Simulation summary

With ωB97X-D3(BJ), we obtain for gaseous Mg(EtCp)(NH2)⁺ (doublet, cation of: amido(ethylcyclopentadienyl)magnesium) a Hirshfeld charge of the magnesium atom of 0.67 e, a Hirshfeld fragment charge q(EtCp) of 0.01 e, a Hirshfeld group charge q(NH2) of the amido ligand of 0.32 e, a spin population (Hirshfeld) of the magnesium atom of 0.03, a Hirshfeld-partitioned spin on the EtCp ligand of 0.02 and a Hirshfeld-integrated spin density on the amide (NH2) ligand of 0.95.